Computed values

Calculations on a Si dangling bond (backed by two O and one Si) with added S near the interface of SiO2 on Si0.75Ge0.25(110) strained to Si (1.4 Å deep in a-SiO2, measured from interface 1) with HSE06 hybrid DFT (remark: one site in one model; one charge is only metastable; a lower structure may be missing; the passivant also bonds to other atoms; this method missed its lab check) yield a thermodynamic charge-state transition energy (+1/-1) from the valence band top of Si0.75Ge0.25 of -0.11 eV and a thermodynamic charge-state transition energy (0/-1) from the valence band top of Si0.75Ge0.25 of -0.34 eV.
Calculations on N on Si's site near the interface of pseudomorphic Si0.75Ge0.25 on Si(001) (7.2 Å into the Si from interface 1, at a site bonded to 4 Si) with r2SCAN meta-GGA (remark: one site in one model; one charge is only metastable; the same calculation in HSE06 missed its lab check) yield a thermodynamic charge-state transition energy (+1/0) from the valence band top of Si0.75Ge0.25 of -0.08 eV.